| formula | symmetry | case | theory | remark | result |
|---|---|---|---|---|---|
| Au2In3 | P-3m1 | - | hybrid DFT (HSE06) | - | calculated band gap E$_g$ 0.0 eV |
| Ga$_3$In$_2$Sb$_5$ | R3m, No. 160 | - | hybrid DFT (HSE06) | - | E$_{form}$ -0.2 eV per atom |
| CdCo$_3$O$_4$ | R-3m, No. 166 | - | WC | not the ground state | E$_{form}$ -0.8 eV per atom |
| Cd5S2Se2Te | R3m | - | PET-OMat-S (machine-learned potential) | - | bulk modulus K 60 GPa |
| Au$_2$BaGa$_2$Mg | P-3m1, No. 164 | - | DFT (LDA) | doubtful: it includes the strain energy of another functional's geometry | E$_{form}$ -0.6 eV per atom |
| PbPt$_2$SiTi$_2$ | R3m, No. 160 | lattice fixed to that of Ti$_2$Pt$_2$GeSi | hybrid DFT (HSE06) | - | calculated band gap E$_g$ 1.3 eV |
| AlPt$_2$ | I4/mmm, No. 139 | - | MACE-MPA-0 (machine-learned potential) | - | volume 15 Å^3/atom |
| Ba$_2$FeInO$_6$ | Fm-3m, No. 225 | - | HSEsol | not the ground state | wavenumber of the lowest-lying optical phonon at the Brillouin zone centre (negative if imaginary) 130.2 cm^-1 |
| Ge$_2$I$_6$Mn | C2/m, No. 12 | - | rVV10 | - | net magnetic moment μ 0.6 Bohr magnetons per atom |
| Mg3Zn2S3Se2 | R3m | at 3 GPa | CAM-B3LYP | - | calculated band gap E$_g$ 6.0 eV |
| Se$_4$Te$_2$Zr$_3$ | P-3m1, No. 164 | - | hybrid DFT (HSE06) | doubtful: it includes the strain energy of another functional's geometry | E$_{form}$ -1.4 eV per atom |
| Fr$_2$H$_3$Rb | I4/mmm, No. 139 | - | DFT (PBEsol) | - | c$_{13}$ 2.26 GPa; c$_{33}$ 26.43 GPa; c$_{44}$ 5.93 GPa; ν$_H$ 0.190; longitudinal wave velocity of the polycrystalline aggregate 2.058 km s⁻¹; transverse elastic wave velocity in the polycrystal 1.273 km s⁻¹ |
| CuPt-ordered AlAs$_2$Ga | - | (0001) in-plane biaxial strain of +0.75% | DFT (LDA) | - | calculated band gap E$_g$ 0.6 eV |
| Al$_2$As$_3$In | Imm2, No. 44 | - | PBEsol0 | - | calculated minimum direct band gap 2.441 eV |
| chalcopyrite InLiS$_2$ | - | - | DFT (LDA) | - | E$_{form}$ -1.0 eV per atom |
| YSnSb2 | P4/mmm | - | PET-OMAD-S (machine-learned potential) | doubtful: the cell and its end members may not have kept one structure | ΔE$_{mix}$ vs. Fm-3m SnSb and Fm-3m YSb 103.6 meV/atom |
| CoNi$_4$Pt | P2/m, No. 10 | - | PET-OMat-S (machine-learned potential) | - | volume 12 Å^3/atom |
| AlAs$_2$Ga$_2$P | Cm, No. 8 | - | PET-OMAD-S (machine-learned potential) | without LO-TO splitting | highest phonon wavenumber at q = 0 (without LO–TO splitting) 409 cm^-1 |
| AgCdCl$_3$ | P-31m, No. 162 | - | hybrid DFT (HSE06) | - | calculated minimum direct band gap 3.743 eV |
| Ge4SSeTe2 | Pm | - | DD-RSH-CAM | - | calculated band gap E$_g$ 1.0 eV |
| AuC$_4$CuRb$_2$ | Pmmm, No. 47 | - | WC | - | volume 25 Å^3/atom |
| AlInMg$_5$ | P4/mmm, No. 123 | - | r2SCAN+D3(BJ) | doubtful: the k-mesh, or the interpolation on it, may be too coarse | density of states N(E) averaged over approximately E$_F$ ± 0.2 eV 0.306 states/eV per atom |
| C$_3$MoN$_3$Nb$_5$ | P3m1, No. 156 | - | MS0 | - | E$_{form}$ -0.7 eV per atom |
| pseudobrookite-type Al$_2$O$_5$Ti | - | [001] axis strained uniaxially by +1% | DFT (PBEsol) | - | E$_{strain}$ 0.714 meV/atom; axial stress under uniaxial loading (tensile positive) 2.216 GPa |